Computed values

the gas-phase abstraction Mo(N(CH3)2)4 + CH3 → Mo(CH3NCH2)(N(CH3)2)3 + CH4 | ωB97X-D3(BJ) | C-H distance (reacting bond in the first reactant) 1.10 Å | C-H Mayer bond order (reacting bond in the first reactant) 0.95 | Hirshfeld charge on the Mo in the first reactant 0.64 e | Hirshfeld charge on the C at the reaction site in the first reactant -0.08 e
gas-phase abstraction Ni(EtCp)2 + CH3 → Ni(cyclo[C(CH2CH2)CHCHCHCH])(EtCp) + CH4 | ωB97X-D3(BJ) | C-H distance (reacting bond in the first reactant) 1.10 Å | C-H Mayer bond order (reacting bond in the first reactant) 0.97 | Hirshfeld charge on the Ni in the first reactant 0.22 e | Hirshfeld charge on the C at the reaction site in the first reactant -0.12 e
transition state of the gas-phase abstraction Ti(CH3CH(CH3)O)4 + H → Ti(CH3CH(CH2)O)(CH3CH(CH3)O)3 + H2, doublet path | ωB97X-D3(BJ) | C-H distance (breaking bond) 1.40 Å | C-H Mayer bond order (breaking bond) 0.42 | H-H distance (forming bond) 0.92 Å | H-H Mayer bond order (forming bond) 0.55
the gas-phase abstraction Hf(CH3O)4 + CH3 → Hf(CH3O)3(HCHO) + CH4 | ωB97X-D3(BJ) | C-H distance (reacting bond in the first reactant) 1.10 Å | C-H Mayer bond order (reacting bond in the first reactant) 0.98 | Hirshfeld charge on the Hf in the first reactant 0.88 e | Hirshfeld charge on the C at the reaction site in the first reactant -0.03 e
reactant complex of the gas-phase abstraction Co(EtCp)2 + H → Co(cyclo[C(CHCH3)CHCHCHCH])(EtCp) + H2, triplet | ωB97X-D3(BJ) | C-H distance (bond that the reaction breaks) 1.10 Å | C-H Mayer bond order (bond that the reaction breaks) 0.94 | H-H distance (bond that the reaction forms) 2.83 Å | H-H Mayer bond order (bond that the reaction forms) 0.00
gas-phase abstraction Pt(CH3)3Cp + CH3 → Pt(CH2)(CH3)2Cp + CH4 | ωB97X-D3(BJ) | C-H distance (reacting bond in the first reactant) 1.10 Å | C-H Mayer bond order (reacting bond in the first reactant) 0.94 | Hirshfeld charge on the Pt in the first reactant 0.49 e | Hirshfeld charge on the C at the reaction site in the first reactant -0.22 e
TS of the oxidative addition Rh(CH₂CHCH₂)(CO)₂(g) + CH₄(g) → RhH(CH₂CHCH₂)(CH₃)(CO)₂(g), singlet path | ωB97X-D3(BJ) | C-H distance (breaking bond) 1.58 Å | C-H Mayer bond order (breaking bond) 0.33 | Rh-C distance (forming bond) 2.21 Å | Rh-C Mayer bond order (forming bond) 0.65 | Rh-H distance (forming bond) 1.58 Å | Rh-H Mayer bond order (forming bond) 0.63
first-order saddle point for formation of SiH₃N(CH₂)(CH₃) and OH from SiH₃N(CH₃)₂ and atomic O via gas-phase abstraction, triplet path | ωB97X-D3(BJ) | C-H distance (breaking bond) 1.17 Å | C-H Mayer bond order (breaking bond) 0.80 | O-H distance (forming bond) 1.53 Å | O-H Mayer bond order (forming bond) 0.21
transition state of the gas-phase reaction MoH2Cp2 + Si(OCH3)(OSiH3)3 → MoH(OSi(OSiH3)3)Cp2 + CH4, singlet path, step 1 of 2; second reactant: a molecular model of a methoxy group; surface modeled: silica | ωB97X-D3(BJ) | C-H distance (bond that the reaction forms) 1.52 Å | C-H Mayer bond order (bond that the reaction forms) 0.42
reactant complex of the gas-phase abstraction Ti(CH3CH(CH3)O)4 + H → Ti(CH3CH(CH3)O)3(CH3C(CH3)O) + H2, doublet | ωB97X-D3(BJ) | C-H distance (bond that the reaction breaks) 1.11 Å | C-H Mayer bond order (bond that the reaction breaks) 0.93 | H-H distance (bond that the reaction forms) 3.84 Å | H-H Mayer bond order (bond that the reaction forms) 0.00
transition state of the gas-phase abstraction Mo((CH3)3CN)2(N(CH3)2)2 + OH → Mo(CH3C(CH2)(CH3)N)((CH3)3CN)(N(CH3)2)2 + H2O, doublet path | ωB97X-D3(BJ) | C-H distance (breaking bond) 1.23 Å | C-H Mayer bond order (breaking bond) 0.66 | O-H distance (forming bond) 1.29 Å | O-H Mayer bond order (forming bond) 0.41
oxidative addition IrCl(CO)₃(g) + CH₄(g) → IrH(CH₃)Cl(CO)₃(g) | ωB97X-D3(BJ) | C-H distance (broken bond, in the product) 2.58 Å | C-H Mayer bond order (broken bond, in the product) 0.03 | Ir-C distance (new bond in the product) 2.14 Å | Ir-C Mayer bond order (new bond in the product) 0.81 | Ir-H distance (new bond in the product) 1.59 Å | Ir-H Mayer bond order (new bond in the product) 0.80
transition state of the gas-phase abstraction Ir(EtCp)(CO)2 + NH2 → Ir(cyclo[C(CH2CH2)CHCHCHCH])(CO)2 + NH3, doublet path | ωB97X-D3(BJ) | C-H distance (breaking bond) 1.31 Å | C-H Mayer bond order (breaking bond) 0.57 | N-H distance (forming bond) 1.29 Å | N-H Mayer bond order (forming bond) 0.52
the gas-phase abstraction Ru(CH3)Cp(CO)2 + Cl → Ru(CH2)Cp(CO)2 + HCl | ωB97X-D3(BJ) | C-H distance (reacting bond in the first reactant) 1.10 Å | C-H Mayer bond order (reacting bond in the first reactant) 0.96 | Hirshfeld charge on the Ru in the first reactant 0.33 e | Hirshfeld charge on the C at the reaction site in the first reactant -0.25 e
TS for the abstraction B(CH₃)₃ + NH₂ → B(CH₂)(CH₃)₂ + NH₃ in the gas phase, doublet path | ωB97X-D3(BJ) | C-H distance (breaking bond) 1.28 Å | C-H Mayer bond order (breaking bond) 0.60 | N-H distance (forming bond) 1.34 Å | N-H Mayer bond order (forming bond) 0.45
transition state of the gas-phase abstraction Cu(iPr-amd) + O → Cu(CH3CH(CH3)NC(CH2)NCH(CH3)CH3) + OH, triplet path; iPr-amd: N,N'-diisopropylacetamidinate | ωB97X-D3(BJ) | C-H distance (breaking bond) 1.34 Å | C-H Mayer bond order (breaking bond) 0.52 | O-H distance (forming bond) 1.21 Å | O-H Mayer bond order (forming bond) 0.46